Calculated properties

formula & system & method & remark & core-level N 1s binding-energy shift (relative to N bonded to 2 C and Ta in gaseous Ta(NMe2)5, the mean over its unlike such atoms) [eV] \\
\hline
dried a-SiO$_{2}$ with strained, exposed Si atoms and 1.4 free OH groups per nm² & N atom (in C8H24N4Ta; bonded to 2 C and Ta; accepting an H bond from O; one of 4 alike) of reacted Ta(NMe2)5 (split into C8H24N4Ta (on O) and C2H6N (on Si)), coverage 0.69 per nm² & PBEsol ΔSCF on r2SCAN+rVV10 geometries & not checked against measurements; one small patch, and a learned potential made the glass; the surface is metastable, as it has a lower form; other products may be lower & 0.60 \\